Computed values

Task: estimate the r²SCAN + spin-orbit coupling result for holes in Sr2Cu2ZnO2Se2 (space group I4/mmm) (remark: The undoped crystal's own electrons and holes change the coefficient by 10 μV/K or more up to 10¹⁸ per cm³ at 900 K, and the second set's often at heavier doping and lower temperature too. Those values hang on the gap, and on giving electrons and holes the same relaxation time. r2SCAN usually makes a gap too narrow. HSE06 gives these bands a gap of 1.86 eV).
Answer: absolute Seebeck coefficient S(T = 900 K) at doping level N = 1e+18 cm⁻³ 708 μV/K, absolute Seebeck coefficient S(T = 900 K) at doping level N = 1e+19 cm⁻³ 549 μV/K, absolute Seebeck coefficient S(T = 900 K) at doping level N = 1e+20 cm⁻³ 353 μV/K and absolute Seebeck coefficient S(T = 900 K) at doping level N = 1e+21 cm⁻³ 166 μV/K